First-principles data

Task: estimate the DFT-LDA result for La3ScO (Pm-3m).
Answer: N(E) within ~0.4 eV of EF 0.965 states/eV per atom

Q: What does DFT-LDA give for Zr4AlC3 (#194)?
A: The N(E) within ~0.4 eV of EF is 0.270 states/eV per atom.

Q: What does DFT (PBEsol) give for LaIr2 (Fd-3m)?
A: The N(E) within ~0.4 eV of EF is 0.718 states/eV per atom.

Q: What does r²SCAN+rVV10 give for Au substituting for Al (AuAl) in D03 Cu3Al (on 1 of 8 sublattice sites)?
A: The N(E) within ~0.4 eV of EF is 0.258 states/eV per atom.

Task: estimate the HSEsol result for BaPdSiGe2 (#107).
Answer: N(E) within ~0.4 eV of EF 0.297 states/eV per atom

Task: estimate the r2SCAN meta-GGA result for MoB (molybdenum monoboride) (#11).
Answer: N(E) within ~0.4 eV of EF 0.414 states/eV per atom

Task: estimate the DFT (PBEsol) result for a neutral In vacancy (site 2 of 2) in Ag15In4Sn (P4/mmm) (40-atom cell).
Answer: N(E) within ~0.4 eV of EF 0.303 states/eV per atom

Task: estimate the vdW-DF2 result for Hf substituting for Sc (HfSc) in BaScAu (#129) (on 1 of 8 sublattice sites).
Answer: N(E) within ~0.4 eV of EF 1.218 states/eV per atom

Q: What does HSE06 hybrid DFT give for PdNi3N (#12)?
A: The N(E) within ~0.4 eV of EF is 0.570 states/eV per atom.

Task: estimate the r2SCAN meta-GGA result for NiCu3Al2 (P3m1).
Answer: N(E) within ~0.4 eV of EF 0.497 states/eV per atom

Q: What does r2SCAN meta-GGA give for Ag substituting for Cu (AgCu) in HgBa2CuO4 (#123) (on 1 of 4 sublattice sites)?
A: The N(E) within ~0.4 eV of EF is 0.093 states/eV per atom.

Task: estimate the OFR2 result for Mo substituting for Ta (MoTa) in TaCr2 (#227) (12.5% Mo substitution).
Answer: N(E) within ~0.4 eV of EF 1.075 states/eV per atom